At the r2SCAN + spin-orbit coupling + Boltzmann transport with a constant mean free path level, tetragonal ScNi4As2 [No. 136] (r2SCAN-optimized geometry) (remark: the same calculation in r2SCAN missed its lab check; the mean Hall coefficient's sign depends on the scattering that is assumed; so anisotropic that a polycrystal's value can lie far from the mean) shows an ordinary Hall coefficient R0 at 295 K in a weak field parallel to a (negative for electron-like carriers) of -2.81 ×10⁻¹⁰ m³/C, a low-field ordinary Hall coeff. (295 K, B ∥ c, n-type negative) of -2.26 ×10⁻¹⁰ m³/C and a low-field ordinary Hall constant at 295 K, averaged over field directions (positive if hole-like) of -2.63 ×10⁻¹⁰ m³/C.